Calculations on Zr3HfSe2Te6 (P2/m) (+2.4% biaxial strain in the (010) plane) with HSE06 hybrid DFT yield a density of states within about 0.4 eV of the Fermi level of 0.117 states/eV per atom.
Calculations on Nb2Fe3Co (P63/mmc) with DFT (PBEsol) yield a density of states within about 0.4 eV of the Fermi level of 1.306 states/eV per atom, a spin polarisation near the Fermi level of 7.37 % and a largest spin moment on one atom of 0.963 μB.
Calculations on TiNbRh6In4 (Fmmm) with HISS yield a density of states within about 0.4 eV of the Fermi level of 0.358 states/eV per atom.
With HSEsol+SOC, we obtain for HfZr3Pb2As2 (P-3m1) (0% unlike-species pairs, P-3m1 ordering) a density of states within about 0.4 eV of the Fermi level of 0.597 states/eV per atom.
With r2SCAN meta-GGA, we obtain for SrCaMgAl7 (P-4m2) (P = 4 GPa) a density of states within about 0.4 eV of the Fermi level of 0.225 states/eV per atom.
Calculations on Fe2Ni9As (P4/mmm) (P = 2.5 GPa) with DFT (PBEsol) yield a density of states within about 0.4 eV of the Fermi level of 0.896 states/eV per atom, a spin polarisation near the Fermi level of -45.57 %, a largest spin moment on one atom of 2.858 μB, a magnetocrystalline anisotropy (positive for an easy axis) of 0.006 meV/atom, a magnetocrystalline anisotropy per volume (positive for an easy axis) of 0.094 MJ/m³ and an orbital moment of the most magnetic element of 0.052 μB.
With rev-vdW-DF2, we obtain for Mg3CdSn2Se6 (P4mm) a density of states within about 0.4 eV of the Fermi level of 0.142 states/eV per atom.
Calculations on WSn3Se8 (P2/m) with r2SCAN+rVV10 yield a density of states within about 0.4 eV of the Fermi level of 0.230 states/eV per atom.